- hexagonal WSi2 in P6222: DFT (PBE) D_calc 9.769 g/cm^3, average nearest-neighbor distance 2.578 angstrom, cell parameter a 4.613 angstrom, lattice parameter c 6.643 angstrom, average distance from the W site to its 10 nearest neighbors 2.634 angstrom; vs experiment: density = 10.12 g/cm³ (CrSi2 type (C40), X-ray density), a = 4.614, c = 6.414 Å (CrSi2 type, hexagonal, 300 K)
- HgTe in F-43m: r2SCAN meta-GGA D_calc 7.654 g/cm^3, average nearest-neighbor distance 2.849 angstrom, cell parameter a 6.579 angstrom, average distance from the Hg site to its 4 nearest neighbors 2.849 angstrom; vs experiment: density = 8.0855 g/cm³ (sphalerite, 298 K, X-ray density), a = 6.46 Å (coloradoite, cubic)